Calculated properties

* Li2Cs2SiO4 [No. 2]: SevenNet-0+D3(BJ) (machine-learned potential) volume 16.0 Å³/atom
* Nb3Cr [Fm-3m]: PBEsol volume 15.9 Å³/atom
* MgCa4Te4S [No. 71]: SevenNet-0 (machine-learned potential) volume 30.0 Å³/atom
* CuNiNb6 [No. 139]: r²SCAN+rVV10 volume 16.2 Å³/atom
* Cu3Sr2O5 [No. 65]: r²SCAN volume 13.2 Å³/atom
* Nb2WMo8 [C2/m]: r²SCAN+rVV10 volume 15.9 Å³/atom
* Ni3Ru3Co [No. 44]: PBEsol volume 11.8 Å³/atom
* ZrTi2HfO [No. 123]: r²SCAN volume 16.3 Å³/atom
* AlFeMnV [No. 216]: r²SCAN (remark: doubtful) volume 11.8 Å³/atom
* Pt5Mo [No. 65]: MEAM (force field) volume 14.9 Å³/atom
* SrSO3 [No. 11]: r²SCAN volume 14.1 Å³/atom
* ZrMoN [P4/nmm]: PET-OMAD-S (machine-learned potential) volume 13.1 Å³/atom